Calculated properties

gallium nitride, B_Ga-Be_i, charge +1, spin 1/2, about Cs symmetry, nucleus: Ga with 4 N at 1.91 to 2.11 Å and 1 Be at 2.54 Å, 3.45 Å from the atom with the most spin, mean of 2 alike by hybrid DFT (HSE06) (remark: this charge is never the stable one; the isotropic part lacks core polarization) -> isotropic hyperfine parameter a(⁶⁹Ga) 25.0 MHz, axial hyperfine coupling constant b of ⁶⁹Ga (with A∥ = a + 2b) 1.84 MHz
monoclinic gallium oxide, Ge_Ga-Zn_Ga, charge +1, spin 1/2, on the Ga site with 4 O at a mean 1.84 Å and the Ga site with 4 O at a mean 1.84 Å, about C1 symmetry, nucleus: Ga with 4 O at 1.83 to 1.87 Å, 3.27 Å from the atom with the most spin by DD-PBE0 on HSE06 geometries (remark: the isotropic part lacks core polarization) -> isotropic hyperfine parameter a(⁶⁹Ga) -27.0 MHz, axial hyperfine coupling constant b of ⁶⁹Ga (with A∥ = a + 2b) 0.48 MHz